DFT results

Q: What does harmonic transition-state theory on optB88-vdW//rev-vdW-DF2 give for the reaction Ru(C2H5)* → Ru* + C2H5* on Ru(10-11) (remark: the same calculation in rev-vdW-DF2 missed its lab check on barriers; an earlier saddle may be higher)?
A: The log10 of the rate constant of the forward reaction in s⁻¹ at 200 °C is 6.5, the log10 of the rate constant of the forward reaction in s⁻¹ at 300 °C is 7.4, the log10 of the rate constant of the forward reaction in s⁻¹ at 400 °C is 8.1 and the lg(k<sub>rev</sub>/s⁻¹) at 300 °C, site-normalised, unit coverages is 9.5.

Task: estimate the harmonic transition-state theory on r²SCAN+rVV10//rev-vdW-DF2 result for the CH<sub>2</sub>C(C)O* + O* → CHC(C)O* + OH* step on the (111) surface of Mo (remark: the same calculation in rev-vdW-DF2 missed its lab check on barriers; the barrier may be too low, as DFT didn't follow the whole path).
Answer: common logarithm of the rate constant of the forward reaction in s⁻¹ per site, at 200 °C and unit coverages 0.3, common logarithm of the rate constant of the forward reaction in s⁻¹ per site, at 300 °C and unit coverages 2.5, common logarithm of the rate constant of the forward reaction in s⁻¹ per site, at 400 °C and unit coverages 4.0 and lg(k<sub>rev</sub>/s⁻¹) at 300 °C, site-normalised, unit coverages 5.7